With DFT-r2SCAN, we obtain for a neutral Zn vacancy (site 4 of 4) in LaAg4Zn8 [C2/m] (26-atom cell) a D(E) averaged from about 0.4 eV below to about 0.4 eV above E_F of 0.393 states/eV per atom. Calculations on CuIn2Sn2 [C2/c] with HISS yield a D(E) averaged from about 0.4 eV below to about 0.4 eV above E_F of 0.352 states/eV per atom. With DFT-HSE06, we obtain for Al_Y^{0} in intermetallic LaYZnAl [F-43m] (32-atom cell) a D(E) averaged from about 0.4 eV below to about 0.4 eV above E_F of 0.558 states/eV per atom. With r²SCAN+rVV10, we obtain for Hf substituting for Ni in B2 NiAl [Pm-3m] (1 in 16) a D(E) averaged from about 0.4 eV below to about 0.4 eV above E_F of 0.519 states/eV per atom. Calculations on Rb_Ba in barium lanthanum zinc silicide BaLaZn2Si2 [P-3m1] (11.1% Rb) with TM yield a D(E) averaged from about 0.4 eV below to about 0.4 eV above E_F of 0.480 states/eV per atom. With DFT-r2SCAN, we obtain for the zinc aluminum manganese sulfide Zn2Al3MnS8 [R-3m] a D(E) averaged from about 0.4 eV below to about 0.4 eV above E_F of 0.132 states/eV per atom, a spin polarisation near the Fermi level of 99.96 % and a maximum local spin moment of 3.882 μB. With DFT-r2SCAN, we obtain for Pd_Pt in intermetallic Pt2Ni3 [R-3m] (1 in 14) a D(E) averaged from about 0.4 eV below to about 0.4 eV above E_F of 0.869 states/eV per atom, a spin polarisation near the Fermi level of -60.50 %, a total magnetic moment per cell of 21.36 μB and a maximum local spin moment of 1.022 μB. With r²SCAN+rVV10+SOC, we obtain for intermetallic Ru2CoAl3 [Fmmm] (remark: doubtful) a D(E) averaged from about 0.4 eV below to about 0.4 eV above E_F of 0.584 states/eV per atom.